Computed values

crystal & space group & system & theory & remark & result \\
\hline
hexagonal calcium gold antimonide (CaAuSb) & No. 186 & (10-10) in-plane biaxial strain of +2.4% & PET-OMat-S (machine-learned potential) & - & energy relative to the unstrained cell 6.176 meV/atom; mean in-plane stress, positive in tension 1.606 GPa \\
monoclinic ordered In0.375Ga0.125Al0.5Sb0.125As0.875 & No. 6 & (100) in-plane biaxial strain of +2.4% & r²SCAN & - & energy relative to the unstrained cell 10.07 meV/atom; mean in-plane stress, positive in tension 2.584 GPa \\
cubic Ge1 Mg6 O8 & No. 225 & (001) in-plane biaxial strain of +1.6% & rigid-ion Morse (force field) & - & energy relative to the unstrained cell 3.949 meV/atom; mean in-plane stress, positive in tension 3.754 GPa \\
rhombohedral strontium palladium bromide (SrPdBr6) & No. 148 & uniaxial strain ε = -1% along [1-100] & LDA & - & energy relative to the unstrained cell 0.195 meV/atom; uniaxial stress, positive in tension -0.221 GPa \\
beta-SrGeP2O8 & - & (001) in-plane biaxial strain of -1.2% & SevenNet-l3i5 (machine-learned potential) & - & energy relative to the unstrained cell 2.426 meV/atom; mean in-plane stress, positive in tension -2.577 GPa \\
monoclinic cerium yttrium rhodium phosphide (CeY3Rh4P4) & No. 5 & (001) in-plane biaxial strain of -1% & PBEsol & - & energy relative to the unstrained cell 2.643 meV/atom; mean in-plane stress, positive in tension -2.316 GPa \\
tetragonal Br2 Cl4 Cs1 Nb1 Rb1 & No. 119 & uniaxial strain ∥ [001]: +3%, transverse dimensions constant & SevenNet-l3i5 (machine-learned potential) & - & energy relative to the unstrained cell 1.135 meV/atom; uniaxial stress, positive in tension 0.343 GPa \\
trigonal titanium tin platinum selenide (TiSn2Pt2Se10) & No. 156 & uniaxial strain ε = +1.2% along [1-100] & rev-vdW-DF2 & - & energy relative to the unstrained cell 0.991 meV/atom; uniaxial stress, positive in tension 1.179 GPa \\
tetragonal copper cadmium germanium selenide & - & (100) in-plane biaxial strain of -3% & PBEsol & - & energy relative to the unstrained cell 8.820 meV/atom; mean in-plane stress, positive in tension -2.060 GPa \\
trigonal Fe2Si (diiron silicide) & No. 164 & uniaxial strain ε = -1.6% along [0001] & PBEsol & - & energy relative to the unstrained cell 3.561 meV/atom; uniaxial stress, positive in tension -7.025 GPa \\
trigonal Hg3 Pb1 S1 Se3 & No. 156 & under biaxial strain of -4.5% in the (0001) plane, other dimensions fixed & vdW-DF & - & energy relative to the unstrained cell 38.47 meV/atom; mean in-plane stress, positive in tension -4.365 GPa \\
tetragonal Hf-Fe-Rh compound Hf3FeRh2 & No. 123 & (001) in-plane biaxial strain of -1.2% & r²SCAN & doubtful & energy relative to the unstrained cell 4.043 meV/atom \\
orthorhombic TiSe (titanium(II) selenide) & No. 62 & uniaxial strain ε = +0.8% along [001] & PET-OMat-S (machine-learned potential) & - & energy relative to the unstrained cell 0.369 meV/atom; uniaxial stress, positive in tension 0.887 GPa \\
tetragonal Ti-Mo compound Ti3Mo4 & No. 139 & (001) in-plane biaxial strain of +1.6% & EAM (force field) & - & energy relative to the unstrained cell 7.295 meV/atom; mean in-plane stress, positive in tension 4.471 GPa \\
CrRuP & Pnma & +2.4% biaxial strain in the (001) plane, other dimensions held & SevenNet-l3i5 (machine-learned potential) & - & energy relative to the unstrained cell 13.50 meV/atom; mean in-plane stress, positive in tension 6.442 GPa \\
orthorhombic ordered YP0.2As0.8 & No. 71 & (001) in-plane biaxial strain of +2.4% & PET-OMat-S (machine-learned potential) & - & energy relative to the unstrained cell 12.81 meV/atom; mean in-plane stress, positive in tension 3.407 GPa \\
trigonal Br4 I2 Sn3 & No. 164 & (0001) in-plane biaxial strain of +2% & rev-vdW-DF2 & - & energy relative to the unstrained cell 2.301 meV/atom; mean in-plane stress, positive in tension 0.525 GPa \\
NaCaIrH6 & P4/nmm & +0.8% biaxial strain in the (001) plane & CHGNet 0.3.0 (machine-learned potential) & - & energy relative to the unstrained cell 0.221 meV/atom; mean in-plane stress, positive in tension 0.411 GPa \\
hexagonal Mg1 Pb1 S1 Se1 & No. 187 & under biaxial strain of +1.6% in the (0001) plane, other dimensions fixed & SCAN & - & energy relative to the unstrained cell 4.867 meV/atom; mean in-plane stress, positive in tension 2.064 GPa \\
chalcopyrite cadmium tin diarsenide & No. 122 & uniaxial strain ε = +1% along [100] & MACE-MPA-0 (machine-learned potential) & - & energy relative to the unstrained cell 0.237 meV/atom; uniaxial stress, positive in tension 0.260 GPa \\
wurtzite zinc(II) selenide & - & uniaxial strain ε = -3% along [11-20] & Stillinger-Weber (force field) & - & energy relative to the unstrained cell 4.715 meV/atom; uniaxial stress, positive in tension -2.298 GPa \\
SnS2 (tin(IV) sulfide) & - & two-dimensional (2D) nanosheet, biaxial strain ε_∥ = +3% & PBEsol & - & energy relative to the unstrained cell 18.07 meV/atom; mean in-plane stress, positive in tension 2.374 N/m \\
β-tin(II) sulfide & - & (010) in-plane biaxial strain of -2% & r²SCAN & - & energy relative to the unstrained cell 7.723 meV/atom; mean in-plane stress, positive in tension -2.495 GPa \\
orthorhombic zirconium nickel germanide (Zr3Ni4Ge4) & No. 71 & (001) in-plane biaxial strain of -1.2% & SevenNet-l3i5 (machine-learned potential) & - & energy relative to the unstrained cell 3.938 meV/atom; mean in-plane stress, positive in tension -3.523 GPa \\
rhombohedral ordered Cd0.25Hg0.75S0.5Te0.5 & No. 160 & uniaxial strain ε = -2% along [1-100] & r²SCAN & - & energy relative to the unstrained cell 1.372 meV/atom; uniaxial stress, positive in tension -0.731 GPa \\
trigonal lead tin selenide (Pb5SnSe6) & No. 164 & (11-20) in-plane biaxial strain of +2% & GFN1-xTB (tight binding) & - & energy relative to the unstrained cell 10.63 meV/atom; mean in-plane stress, positive in tension 3.272 GPa \\
PbZn3SSe3 & Pmm2 & +1% uniaxial strain along [010] & r²SCAN & - & energy relative to the unstrained cell 0.192 meV/atom; uniaxial stress, positive in tension 0.234 GPa \\
rhombohedral ordered Cd0.4Zn0.6S0.4Te0.6 & No. 160 & (0001) in-plane biaxial strain of +1% & Stillinger-Weber (force field) & - & energy relative to the unstrained cell 1.915 meV/atom; mean in-plane stress, positive in tension 1.114 GPa \\
monoclinic ordered HfTe0.25Se0.75 & No. 5 & (010) in-plane biaxial strain of -1.6% & SCAN+rVV10 & - & energy relative to the unstrained cell 7.953 meV/atom; mean in-plane stress, positive in tension -4.087 GPa \\
rhombohedral ordered In0.2Al0.8As0.8Sb0.2 & No. 160 & (0001) in-plane biaxial strain of -0.5% & GFN1-xTB (tight binding) & - & energy relative to the unstrained cell 0.439 meV/atom; mean in-plane stress, positive in tension -0.571 GPa \\
TiTa2Ge2 & P4/mbm & +6.75% shear strain between [001] and [100] & PET-OMAD-S (machine-learned potential) & - & energy relative to the unstrained cell 26.32 meV/atom; shear stress 7.815 GPa \\
monoclinic ordered Sr3Si0.75Ge0.25O & No. 6 & uniaxial strain ∥ [001]: +3%, transverse dimensions constant & PET-OMat-S (machine-learned potential) & - & energy relative to the unstrained cell 5.228 meV/atom; uniaxial stress, positive in tension 2.027 GPa \\